an isolated pair of neutral Te and W atoms, lowest electronic state found, spin-unrestricted / scalar-relativistic r2SCAN / twice the total spin projection (2S_z) at 1 Å: 0.00 / twice the total spin projection (2S_z) at 1.1 Å: 0.00 / twice the total spin projection (2S_z) at 1.2 Å: 0.00 / twice the total spin projection (2S_z) at 1.3 Å: 0.00 / twice the total spin projection (2S_z) at 1.4 Å: 2 / twice the total spin projection (2S_z) at 1.5 Å: 2
an isolated pair of neutral W and Os atoms, lowest electronic state found, spin-unrestricted / scalar-relativistic ωB97M-V (remark: unlike r2SCAN's) / twice the total spin projection (2S_z) at 0.45 Å: 0.00 / twice the total spin projection (2S_z) at 1.3 Å: 0.00
Sn–Au pair (neutral atoms, isolated), lowest-energy state found, separate α and β spatial orbitals / scalar-relativistic PBE0 (remark: unlike r2SCAN's) / twice the total spin projection (2S_z) at 0.6 Å: 3
Mn–Br pair (neutral atoms, isolated), lowest-energy state found, separate α and β spatial orbitals / scalar-relativistic r2SCAN / twice the total spin projection (2S_z) at 0.25 Å: 2 / twice the total spin projection (2S_z) at 0.3 Å: 2 / twice the total spin projection (2S_z) at 0.35 Å: 2 / twice the total spin projection (2S_z) at 0.4 Å: 2 / twice the total spin projection (2S_z) at 0.45 Å: 2 / twice the total spin projection (2S_z) at 0.5 Å: 2
an isolated pair of neutral Si and Tl atoms, lowest electronic state found, spin-unrestricted / scalar-relativistic MP2 (remark: unlike r2SCAN's) / twice the total spin projection (2S_z) at 2 Å: 1
In–Tl pair (neutral atoms, isolated), lowest-energy state found, separate α and β spatial orbitals / scalar-relativistic ωB97M-V (remark: unlike r2SCAN's) / twice the total spin projection (2S_z) at 0.4 Å: 0.00
Br–Nb pair (neutral atoms, isolated), lowest-energy state found, separate α and β spatial orbitals / scalar-relativistic Hartree-Fock (remark: unlike r2SCAN's) / twice the total spin projection (2S_z) at 1.1 Å: 2 / twice the total spin projection (2S_z) at 1.2 Å: 6 / twice the total spin projection (2S_z) at 1.3 Å: 4 / twice the total spin projection (2S_z) at 1.4 Å: 2 / twice the total spin projection (2S_z) at 1.5 Å: 2 / twice the total spin projection (2S_z) at 1.6 Å: 4
Be–Ta pair (neutral atoms, isolated), lowest-energy state found, separate α and β spatial orbitals / scalar-relativistic r2SCAN / twice the total spin projection (2S_z) at 0.45 Å: 1 / twice the total spin projection (2S_z) at 0.5 Å: 1 / twice the total spin projection (2S_z) at 0.6 Å: 1 / twice the total spin projection (2S_z) at 0.7 Å: 1 / twice the total spin projection (2S_z) at 0.8 Å: 1 / twice the total spin projection (2S_z) at 0.9 Å: 1
F–Os pair (neutral atoms, isolated), lowest-energy state found, separate α and β spatial orbitals / scalar-relativistic Hartree-Fock (remark: unlike r2SCAN's) / twice the total spin projection (2S_z) at 1.3 Å: 3
an isolated pair of neutral Se and Pd atoms, lowest electronic state found, spin-unrestricted / scalar-relativistic Hartree-Fock (remark: the basis may hold a barely bound electron too tightly; unlike r2SCAN's) / twice the total spin projection (2S_z) at 0.35 Å: 2
Mn–Cs pair (neutral atoms, isolated), lowest-energy state found, separate α and β spatial orbitals / scalar-relativistic r2SCAN / twice the total spin projection (2S_z) at 1.3 Å: 2 / twice the total spin projection (2S_z) at 1.4 Å: 2 / twice the total spin projection (2S_z) at 2 Å: 4
Sr–Hg pair (neutral atoms, isolated), lowest-energy state found, separate α and β spatial orbitals / scalar-relativistic CCSD(T) (remark: unlike r2SCAN's) / twice the total spin projection (2S_z) at 0.6 Å: 2 / twice the total spin projection (2S_z) at 2.4 Å: 0.00
H–Cs pair (neutral atoms, isolated), lowest-energy state found, separate α and β spatial orbitals / scalar-relativistic ωB97M-V (remark: unlike r2SCAN's) / twice the total spin projection (2S_z) at 0.2 Å: 0.00 / twice the total spin projection (2S_z) at 0.3 Å: 0.00 / twice the total spin projection (2S_z) at 0.35 Å: 0.00 / twice the total spin projection (2S_z) at 0.9 Å: 0.00
Al–Zr pair (neutral atoms, isolated), lowest-energy state found, separate α and β spatial orbitals / scalar-relativistic r2SCAN / twice the total spin projection (2S_z) at 1.1 Å: 3 / twice the total spin projection (2S_z) at 1.2 Å: 1 / twice the total spin projection (2S_z) at 1.3 Å: 1 / twice the total spin projection (2S_z) at 1.4 Å: 1 / twice the total spin projection (2S_z) at 1.5 Å: 1 / twice the total spin projection (2S_z) at 1.6 Å: 1
Rb–Tc pair (neutral atoms, isolated), lowest-energy state found, separate α and β spatial orbitals / scalar-relativistic r2SCAN / twice the total spin projection (2S_z) at 0.9 Å: 0.00 / twice the total spin projection (2S_z) at 1 Å: 0.00 / twice the total spin projection (2S_z) at 1.1 Å: 2 / twice the total spin projection (2S_z) at 1.2 Å: 2 / twice the total spin projection (2S_z) at 1.3 Å: 2 / twice the total spin projection (2S_z) at 1.4 Å: 2
Mg–Ca pair (neutral atoms, isolated), lowest-energy state found, separate α and β spatial orbitals / scalar-relativistic MP2 (remark: unlike r2SCAN's) / twice the total spin projection (2S_z) at 0.125 Å: 0.00 / twice the total spin projection (2S_z) at 0.15 Å: 0.00 / twice the total spin projection (2S_z) at 0.2 Å: 2 / twice the total spin projection (2S_z) at 0.8 Å: 2 / twice the total spin projection (2S_z) at 0.9 Å: 2 / twice the total spin projection (2S_z) at 1 Å: 2
an isolated pair of neutral He and Hf atoms, lowest electronic state found, spin-unrestricted / scalar-relativistic Hartree-Fock (remark: unlike r2SCAN's) / twice the total spin projection (2S_z) at 0.25 Å: 6 / twice the total spin projection (2S_z) at 0.3 Å: 6 / twice the total spin projection (2S_z) at 0.45 Å: 4
F–K pair (neutral atoms, isolated), lowest-energy state found, separate α and β spatial orbitals / scalar-relativistic CCSD(T) (remark: unlike r2SCAN's) / twice the total spin projection (2S_z) at 0.125 Å: 2 / twice the total spin projection (2S_z) at 0.15 Å: 2 / twice the total spin projection (2S_z) at 0.2 Å: 2 / twice the total spin projection (2S_z) at 0.25 Å: 2 / twice the total spin projection (2S_z) at 0.3 Å: 2 / twice the total spin projection (2S_z) at 0.35 Å: 2
Ba–Hg pair (neutral atoms, isolated), lowest-energy state found, separate α and β spatial orbitals / scalar-relativistic CCSD(T) (remark: unlike r2SCAN's) / twice the total spin projection (2S_z) at 2.8 Å: 0.00 / twice the total spin projection (2S_z) at 3 Å: 0.00
O–Ca pair (neutral atoms, isolated), lowest-energy state found, separate α and β spatial orbitals / scalar-relativistic Hartree-Fock (remark: unlike r2SCAN's) / twice the total spin projection (2S_z) at 0.125 Å: 2 / twice the total spin projection (2S_z) at 0.15 Å: 2 / twice the total spin projection (2S_z) at 0.2 Å: 2 / twice the total spin projection (2S_z) at 0.25 Å: 2 / twice the total spin projection (2S_z) at 0.3 Å: 2 / twice the total spin projection (2S_z) at 0.35 Å: 2
Ar–Se pair (neutral atoms, isolated), lowest-energy state found, separate α and β spatial orbitals / scalar-relativistic r2SCAN / twice the total spin projection (2S_z) at 0.5 Å: 4 / twice the total spin projection (2S_z) at 0.6 Å: 4 / twice the total spin projection (2S_z) at 0.7 Å: 4 / twice the total spin projection (2S_z) at 0.8 Å: 0.00 / twice the total spin projection (2S_z) at 0.9 Å: 0.00 / twice the total spin projection (2S_z) at 1 Å: 0.00
Li–Mn pair (neutral atoms, isolated), lowest-energy state found, separate α and β spatial orbitals / scalar-relativistic r2SCAN / twice the total spin projection (2S_z) at 0.07 Å: 2 / twice the total spin projection (2S_z) at 0.1 Å: 2 / twice the total spin projection (2S_z) at 0.125 Å: 2 / twice the total spin projection (2S_z) at 0.15 Å: 2 / twice the total spin projection (2S_z) at 0.2 Å: 2 / twice the total spin projection (2S_z) at 0.25 Å: 2
B–Hg pair (neutral atoms, isolated), lowest-energy state found, separate α and β spatial orbitals / scalar-relativistic r2SCAN / twice the total spin projection (2S_z) at 1.8 Å: 1 / twice the total spin projection (2S_z) at 2 Å: 1 / twice the total spin projection (2S_z) at 2.2 Å: 1
Cr–Ge pair (neutral atoms, isolated), lowest-energy state found, separate α and β spatial orbitals / scalar-relativistic r2SCAN / twice the total spin projection (2S_z) at 1.2 Å: 4 / twice the total spin projection (2S_z) at 1.3 Å: 4 / twice the total spin projection (2S_z) at 1.4 Å: 4 / twice the total spin projection (2S_z) at 1.5 Å: 4
B–C pair (neutral atoms, isolated), lowest-energy state found, separate α and β spatial orbitals / scalar-relativistic r2SCAN / twice the total spin projection (2S_z) at 1.2 Å: 3
Pd–Pb pair (neutral atoms, isolated), lowest-energy state found, separate α and β spatial orbitals / scalar-relativistic LDA (remark: unlike r2SCAN's) / twice the total spin projection (2S_z) at 0.6 Å: 2 / twice the total spin projection (2S_z) at 1.6 Å: 0.00
K–Mn pair (neutral atoms, isolated), lowest-energy state found, separate α and β spatial orbitals / scalar-relativistic CCSD(T) (remark: unlike r2SCAN's) / twice the total spin projection (2S_z) at 3 Å: 6
an isolated pair of neutral Na and Zn atoms, lowest electronic state found, spin-unrestricted / scalar-relativistic r2SCAN / twice the total spin projection (2S_z) at 0.15 Å: 1 / twice the total spin projection (2S_z) at 0.2 Å: 1 / twice the total spin projection (2S_z) at 0.25 Å: 3 / twice the total spin projection (2S_z) at 0.3 Å: 1 / twice the total spin projection (2S_z) at 0.35 Å: 1 / twice the total spin projection (2S_z) at 0.4 Å: 1
S–Xe pair (neutral atoms, isolated), lowest-energy state found, separate α and β spatial orbitals / scalar-relativistic Hartree-Fock (remark: unlike r2SCAN's) / twice the total spin projection (2S_z) at 0.6 Å: 4
an isolated pair of neutral Cs and Ir atoms, lowest electronic state found, spin-unrestricted / scalar-relativistic r2SCAN / twice the total spin projection (2S_z) at 0.4 Å: 2 / twice the total spin projection (2S_z) at 0.45 Å: 2 / twice the total spin projection (2S_z) at 0.5 Å: 2 / twice the total spin projection (2S_z) at 0.6 Å: 2 / twice the total spin projection (2S_z) at 0.7 Å: 2 / twice the total spin projection (2S_z) at 0.8 Å: 2
an isolated pair of neutral Cr and Sn atoms, lowest electronic state found, spin-unrestricted / scalar-relativistic r2SCAN / twice the total spin projection (2S_z) at 0.3 Å: 2 / twice the total spin projection (2S_z) at 0.35 Å: 0.00 / twice the total spin projection (2S_z) at 0.4 Å: 0.00 / twice the total spin projection (2S_z) at 0.5 Å: 0.00 / twice the total spin projection (2S_z) at 0.6 Å: 0.00 / twice the total spin projection (2S_z) at 0.7 Å: 0.00
Ti–Kr pair (neutral atoms, isolated), lowest-energy state found, separate α and β spatial orbitals / scalar-relativistic Hartree-Fock (remark: unlike r2SCAN's) / twice the total spin projection (2S_z) at 2.2 Å: 2 / twice the total spin projection (2S_z) at 2.4 Å: 2 / twice the total spin projection (2S_z) at 2.6 Å: 2 / twice the total spin projection (2S_z) at 2.8 Å: 2 / twice the total spin projection (2S_z) at 3 Å: 2